Ba3Ir in Pnma, No. 62 | DFT-r2SCAN | total magnetic moment per atom 0.1 μB per atom
O3-NaO2Sc in R-3m, No. 166 | DFT-HSE06 | total magnetic moment per atom 0.0 μB per atom